Simulation summary

Crystal & Space group & Case & Functional & Remark & Result \\
\hline
HfZrO4 & Pc & Al on Hf's site next to La on Hf's site, polar orthorhombic phase, Hf and Zr in alternate (001) planes, charge -2 & r2SCAN meta-GGA & - & net Bader charge of one zirconium atom located 4.9 Å from the centre of the defect 2.66 e \\
hydroxylated (-111) surface of monoclinic ZrO2 with 4.5 bridging OH groups per nm² & - & surface Zr atom (bonded to 6 O, and to O of the adsorbate; 1.3 Å below the adsorbate-free surface's top heavy atom) beside intact adsorbed H2O, coverage 0.75 per nm² & r2SCAN on r2SCAN+rVV10 geometries & a bond of the surface opens & atoms-in-molecules (AIM) charge on Zr in the ground state 2.69 e; Bader charge of Zr with the core hole (hole charge included) 2.73 e \\
dried amorphous SiO2 substrate with exposed, strained silicon sites and 1.4 × 10¹⁴ free OH groups per cm² & - & Zr atom (bonded to 4 N, and to O of the surface) of intact adsorbed Zr(NMe2)4, coverage 0.69 per nm² & r2SCAN on r2SCAN+rVV10 geometries & one small patch, and a learned potential made the glass; the surface is metastable, as it has a lower form & atoms-in-molecules (AIM) charge on Zr in the ground state 2.38 e; Bader charge of Zr with the core hole (hole charge included) 2.29 e; increase in the adsorbate's Bader electron population with the core hole (an overestimate of the charge transfer) 0.23 \\
hexagonal tantalum disilicide & P6_222 & Zr diffusion by exchange with a vacancy, on Ta's site, paired with a vacancy of Ta & r2SCAN meta-GGA & - & net atomic charge of Zr from Bader analysis, lowest-energy state 1.35 e; magnetic moment of the zirconium atom in the minimum-energy configuration 0 μ_B; relaxation volume Ω_rel of the lowest-energy state 1.2 Å^3; closest Zr-Si contact in the lowest-energy structure 2.64 Å; closest Zr-Ta contact in the lowest-energy structure 3.22 Å \\